DFT results

At the r2SCAN level, the recoil ejection of C from the surface of H-terminated 4H-SiC(0001) with one H bonded to every topmost Si (kicked atom C (4 C-Si bonds to the surface, height 2.10 Å below the highest atom), launched at 25° to the outward surface normal, azimuth random among open directions, cell area 0.98 nm², 0 K) shows a mean length of its C-Si bonds to the surface (before the kick) of 1.88 Å.